Computed values

| compound | space group | case | theory | remark | result |
|---|---|---|---|---|---|
| amorphous In-Ga-Zn-O (In:Ga:Zn = 1:2:1) | - | O atom (bonded to 2 In and 2 Zn; 3.38 Å from the defect) at an O vacancy (charge +2; the missing O was bonded to 2 In and 1 Ga; nearest metals Ga at 2.0 Å, In at 2.0 Å, In at 2.9 Å, In at 3.4 Å and Ga at 3.5 Å) | r²SCAN | not checked against measurements; a learned potential made the glass; includes a lasting rearrangement of the glass; without the cell's charged background, about 0.2 eV higher per unit of positive charge; with the core hole its sign may differ | initial-state O 1s binding-energy shift (relative to its element's mean in the defect-free film) 0.35 eV; initial-state O 1s binding-energy shift (relative to the same atom without the defect) 0.03 eV |
| first intermediate in the aqueous cleavage of the Si-N bond of Si(NH2)F2-NH2 (a cluster model of silicon nitride) by F⁻ | - | 3 further explicit waters, etchant at 1 mol/L, associative path; at this point: adduct | ωB97M-V/SMD//B3LYP-D4 | - | Si-N Wiberg bond order (bond to the leaving group) 0.75; intrinsic atomic orbital charge on the central Si 1.88 e; intrinsic atomic orbital charge on the leaving N -1.03 e; Si-O Wiberg bond order (new bond) 0.40 |
| amorphous In-Ga-Zn-O (In:Ga:Zn = 3:1:2) | - | O atom (neighbours Zn at 2.02 Å (which has 5 O), Zn at 2.06 Å (5 O), In at 2.11 Å (4 O), In at 2.16 Å (6 O); 2.62 Å from the defect) at interstitial H (charge 0; as H on metal; nearest metals Zn at 1.9 Å, In at 2.0 Å, Ga at 2.6 Å, In at 2.9 Å and Zn at 3.0 Å) | r²SCAN | a learned potential made the glass; the structure isn't a minimum in HSE06; this form is never the stable one in HSE06 | net s spin on the atom (in its PAW sphere) 0.002 electrons; net p spin on the atom (in its PAW sphere) 0.110 electrons |
| BF(OH)⁺ formation from gas-phase BF₂(OH) (e⁻ + BF₂(OH) → BF(OH)⁺ + F + 2e⁻) | - | - | PBE0-D3(BJ)//ωB97X-D3(BJ) | not checked against measurements | thermochemical threshold energy at 0 K 14.77 eV |
| gas-phase dissociative ionization e⁻ + BCl2(OEt) → BCl2 + OEt⁺ (rearranged) + 2 e⁻ | - | - | PBE0-D3(BJ)//ωB97X-D3(BJ) | not checked against measurements | thermochemical threshold energy at 0 K 11.97 eV |
| a-InGaZnO₄ (cooling rate 3 K/ps) | - | O atom (bonded to 2 In and 1 Zn; 3.73 Å from the defect) at interstitial H (charge -1; as a hydroxyl; nearest metals Zn at 2.3 Å, Zn at 2.6 Å, Zn at 2.6 Å, In at 2.7 Å and Zn at 2.9 Å) | r²SCAN | not checked against measurements; a learned potential made the glass; metals trap two of the electrons, and in HSE06 such forms are almost never as stable as charge +1; includes a lasting rearrangement of the glass; without the cell's charged background, about 0.2 eV higher per unit of positive charge; with the core hole its sign may differ | initial-state O 1s binding-energy shift (relative to its element's mean in the defect-free film) -0.45 eV; initial-state O 1s binding-energy shift (relative to the same atom without the defect) 0.35 eV |
| H interstitial near the amorphous HfO₂/amorphous In₂O₃ interface | - | 0.5 Å from interface 2 in a-HfO₂, bonded to 1 O for q = +1 and to 2 In for q = -1, E_F at the VBM of a-In₂O₃, relative to H₂ molecules | HSE | one site in one model; its depth differs with its charge; not checked against measurements | formation energy (charge +1) -2.85 eV; formation energy (charge -1) 4.03 eV |
| Si-Ge bond oxidation by CH3CO3H(aq) (SiGe under native oxide, cluster model Si(OSiH₃)₂(GeH₃)-GeH₃) | - | reactants plus 3 explicit H2O, etchant conc. 1 M, multistep oxidative route | LC-ωPBE-D3(BJ)/SMD//B3LYP-D4 | this method missed its lab check; the change with temperature is unreliable; ωB97M-V's barriers for Ge and SiGe are far above those from measured etch rates | log10 of the Eyring rate per bond in s⁻¹ (80 °C, 1 mol/L of etchant) -2.9 |
| carbon | Fd3̄m, No. 227 | complex formed by the carbon self-interstitial and hydrogen in an interstitial position (Cᵢ–Hᵢ), charge 0, spin 1/2, about Cs symmetry, nucleus: C with 4 C at 1.42 to 1.61 Å, 1.42 Å from the atom with the most spin | r2SCAN on HSE06 geometries | in a test radical the isotropic part was over 25% off the all-electron value | isotropic ¹³C hyperfine coupling a -27.7 MHz; axial ¹³C hyperfine coupling b (A∥ = a + 2b) -1.45 MHz |
| WF₃Cl + F channel of gas-phase WF₄Cl dissociation | - | - | ωB97M-V//ωB97X-D3(BJ) | not checked against measurements; a ground state's spin is unsure | bond dissociation energy at 0 K 4.78 eV |
| initially bare Ru(0001), after adsorbing 11.9 N per nm² | - | reaction N(g) → N(surface), 0.76 nm² cell | rev-vdW-DF2//r2SCAN+rVV10 | r2SCAN+rVV10 missed its lab check; a rebuilt layer, which a real surface needn't reach | mean reaction energy (from zero up to this coverage) -5.45 eV |
| aqueous [Cu(C2H6O7P2)(H2O)]⁻ | - | distorted T-shaped, singlet, ligand bound by 2 phosphoryl O, protonated at alcohol O and phosphoryl O ×2; ligand, in any protonation state: 1-hydroxyethane-1,1-diphosphonate | ωB97M-V/SMD//B3LYP-D4 with no outer waters | - | lowest Wiberg bond order from Cu to the ligand's phosphoryl O 0.07; highest Wiberg bond order from Cu to the ligand's phosphoryl O 0.21; Wiberg bond order from Cu to water 0.17 |
| single N-for-O substitution in an amorphous oxide with cation composition In:Ga:Zn = 4:2:3 | - | oxygen site, original nearest neighbors: Ga 1.80 Å, Zn 1.89 Å, In 2.14 Å | HISS | a learned potential made the glass; not checked against measurements, and a related check on crystals missed; a single hole may be bound too weakly; one site in one model | effective correlation energy U 0.18 eV |
| SiCl₂F₂* -> SiCl₂F* + F* on IrSi(011) with Si termination, in the b < a < c setting | - | - | rev-vdW-DF2 | further bonds break past the saddle | Si-F distance in the transition state (breaking bond) 1.72 Å; magnitude of the transition state's imaginary frequency (rigid slab) 122 cm-1; net Bader charge on the adsorbate in the transition state -0.33 e; zero-point correction to the forward barrier -0.04 eV |
| α-quartz SiO₂(0001) surface with a geminal silanol density of 9.7 nm⁻² | - | ordered monolayer of the silanetriol C4H12O3Si (O-H* + R-Si(OH)3 → O-Si(OH)2R* + H2O, R = butyl) | rev-vdW-DF2 | not checked against measurements; the silanes aren't cross-linked; a small difference, which magnifies errors; at one density or more, includes a rearrangement of the surface | reaction energy per added molecule (on going from 3.25 to 4.87 per nm², negative if favourable) -0.8 eV |
| an SnS-type monolayer of GeS | - | at +1% biaxial strain, relaxed from a polar start | PBEsol with spin-orbit coupling | not checked against measurements | theoretical band gap 1.38 eV |
| an isolated pair of neutral Be and Cu atoms | - | lowest electronic state found, relative to the separate atoms | scalar-relativistic Hartree-Fock | not checked against measurements | interaction energy (0.8 Å apart) 49.35 eV; interaction energy (0.9 Å apart) 30.36 eV; interaction energy (1 Å apart) 19.54 eV; interaction energy (1.1 Å apart) 13.04 eV; interaction energy (1.2 Å apart) 8.873 eV; interaction energy (1.3 Å apart) 6.065 eV |
| CuAu-ordered Ga₀.₅Al₀.₅As | P4̄m2, No. 115 | germanium substitutional on arsenic (GeAs), ordered alloy | DD-RSH-CAM | this charge state isn't settled | distance from the Ge atom to its nearest neighbour, Al (charge +1) 2.43 Å; displacement of the Ge atom from the lattice site (charge +1) 0.10 Å |
| CH₃CH(CH₂)CH₃(a) → CH₃C(CH₂)CH₃(a) + H(a) on IrAl(110)-Al/Ir | - | - | RPBE//rev-vdW-DF2 | not checked against measurements | reaction energy (each species adsorbed separately) -0.33 eV |
| monoclinic hafnium oxide | - | complex formed by a nitrogen substitutional on oxygen and a nitrogen substitutional on oxygen (NO–NO), charge +3, spin 1/2, on the O site with 3 Hf at a mean 2.08 Å and the O site with 3 Hf at a mean 2.08 Å, about C1 symmetry, nucleus: O with 4 Hf at 2.03 to 2.32 Å, 3.59 Å from the atom with the most spin | r2SCAN on HSE06 geometries | in a test radical the isotropic part was over 25% off the all-electron value | isotropic ¹⁷O hyperfine coupling a -4.02 MHz; axial ¹⁷O hyperfine coupling b (A∥ = a + 2b) -1.82 MHz |
| C36 Laves phase Cr₂Ti | - | r2SCAN-optimized geometry | HSE06 + Boltzmann transport with a constant mean free path | the same calculation in r2SCAN missed its lab check; the mean Hall coefficient's sign depends on the scattering that is assumed | ordinary weak-field Hall coefficient at 295 K (negative if electron-like) (field along a) -2.23 ×10⁻¹⁰ m³/C; ordinary weak-field Hall coefficient at 295 K (negative if electron-like) (field along c) 3.61 ×10⁻¹⁰ m³/C; ordinary weak-field Hall coefficient at 295 K (negative if electron-like) (averaged over directions) -0.279 ×10⁻¹⁰ m³/C |
| F/RuAl(110) with 1.0 F atoms nm⁻² adsorbed on the originally clean surface | - | removal of one surface atom as Ru(g), periodic surface cell, 1.00 nm² in area | rev-vdW-DF2//r2SCAN+rVV10 | not checked against measurements; an upper bound; r2SCAN+rVV10's magnetism here may be an artefact | removal energy (at the easiest site found, with any ligands taken from the surface) 7.12 eV |
| Al(CH₃)I₂ on the Al/Sc-terminated (111) surface of Al₃Sc | - | - | rev-vdW-DF2 | - | longest Al-I bond length within the adsorbate 2.86 Å |
| the reaction CHNH* → CNH* + H* on Ni(111) | - | - | rev-vdW-DF2 | not checked against measurements | reaction energy (each species adsorbed separately) -0.16 eV |